DFT results

Crystal, Case, Theory, Shortest Fe–O(carboxyl) bond length [Å], Fe–O(ligand carboxyl) bond length (max.) [Å], Shortest Fe–OH2 bond length [Å], Longest Fe–OH2 bond length [Å]
[Fe(C2O4)2(H2O)2]⁻ in aqueous solution, "octahedral, sextet, ligand bound by 4 carboxyl O; ligand, in any protonation state: oxalate", B3LYP-D4/C-PCM with no outer waters, 1.991, 2.009, 2.115, 2.131